KNbB<sub>2</sub>O<sub>6</sub> (space group Pmn2<sub>1</sub>)
functional: r2SCAN
calculated E<sub>g</sub>: 3.90 eV

SrCo<sub>2</sub>O<sub>4</sub> (space group Pmmn)
functional: HSE06
calculated E<sub>g</sub>: 4.02 eV

K<sub>4</sub>FeP<sub>2</sub>S<sub>8</sub> (space group P-1)
functional: HSE06
calculated E<sub>g</sub>: 3.11 eV

WMoTeSe<sub>2</sub>S (space group P3m1)
functional: r2SCAN+rVV10
calculated E<sub>g</sub>: 0.00 eV